{"compound": "ZnGaInO4", "space_group": "P2/m, #10", "system": "vacancy–nitrogen complex (V_In–N_O), Ga and Zn ordered in rows, charge +1, C1 symmetry, atom: the defect's N, with 2 O as neighbours", "method": "r2SCAN", "remark": "the defect has a further local mode, which wasn't calculated", "bond angle O-N-O [degrees]": 107}